Simulation summary

Cr3Sn2S8 in C2/m, on the lattice of Sn2Cr3Se8 / r²SCAN / density of states N(E) averaged over approximately E_F ± 0.4 eV 0.225 states/eV per atom / spin polarization near E_F -10.28 % / maximum spin magnetic moment on a single atom 2.993 μB
Fe3Se4 in Fd-3m / r²SCAN (remark: not the ground state) / density of states N(E) averaged over approximately E_F ± 0.4 eV 0.981 states/eV per atom / spin polarization near E_F -24.09 %
W3TaSSe7 in P3m1 / SCAN+rVV10 / density of states N(E) averaged over approximately E_F ± 0.4 eV 0.202 states/eV per atom
Mo3VSe5Te3 in P3m1 / r2SCAN+rVV10 / density of states N(E) averaged over approximately E_F ± 0.4 eV 0.510 states/eV per atom / spin polarization near E_F 20.01 % / maximum spin magnetic moment on a single atom 1.429 μB
FeCoSi in Pnma, +2.4% biaxial strain in the (010) plane / N12 / density of states N(E) averaged over approximately E_F ± 0.4 eV 1.184 states/eV per atom / spin polarization near E_F -32.04 % / maximum spin magnetic moment on a single atom 1.516 μB
Co2Mn2TiZr in Pc / r²SCAN (remark: doubtful) / density of states N(E) averaged over approximately E_F ± 0.4 eV 0.884 states/eV per atom / spin polarization near E_F -18.20 % / maximum spin magnetic moment on a single atom 2.430 μB
PtPdTa2Ge2 in Pmc21 / PBEsol / density of states N(E) averaged over approximately E_F ± 0.4 eV 0.538 states/eV per atom
Ru3Ni2Sc6 in Immm / LDA / density of states N(E) averaged over approximately E_F ± 0.4 eV 0.553 states/eV per atom
V2CrIr9 in P4/mmm / optB88-vdW / density of states N(E) averaged over approximately E_F ± 0.4 eV 0.756 states/eV per atom / spin polarization near E_F 24.45 % / maximum spin magnetic moment on a single atom 1.733 μB
Y2AsSb in P-3m1 / PBEsol / density of states N(E) averaged over approximately E_F ± 0.4 eV 0.220 states/eV per atom / energy relative to the P63/mmc ordering 35.80 meV per atom
Mn4FeRu3Ni4In4 in P-43m / AM05 / density of states N(E) averaged over approximately E_F ± 0.4 eV 0.912 states/eV per atom / spin polarization near E_F 13.85 % / maximum spin magnetic moment on a single atom 3.311 μB
Sn2Nb in Fddd, at 2 GPa / r²SCAN / density of states N(E) averaged over approximately E_F ± 0.4 eV 0.487 states/eV per atom
ZnPt6Nb in Amm2 / r²SCAN / density of states N(E) averaged over approximately E_F ± 0.4 eV 0.456 states/eV per atom / energy relative to the P4/mmm ordering 5.737 meV per atom
Ga13P2 in R-3m / LDA / density of states N(E) averaged over approximately E_F ± 0.4 eV 0.398 states/eV per atom
In2Rh in I4/mcm / BLYP / density of states N(E) averaged over approximately E_F ± 0.4 eV 0.564 states/eV per atom / arithmetic mean of the Voigt and Reuss shear moduli 25.88 GPa / VRH Young's modulus 66.29 GPa / elastic stiffness c11 81.67 GPa / elastic stiffness c12 46.26 GPa / elastic stiffness c13 24.76 GPa
MnFePtCo in Imm2, -3.6% uniaxial strain along [100], other dimensions held / HSE06 (remark: doubtful: it relaxed to a cell whose proportions differ from the given one's by over 8%) / density of states N(E) averaged over approximately E_F ± 0.4 eV 0.342 states/eV per atom / maximum spin magnetic moment on a single atom 4.234 μB / uniaxial stress σ (positive in tension) -6.317 GPa